Computed values

PBEsol run on KInTe2 [I4/mcm] finished: effective mass of electrons = 0.29 m_0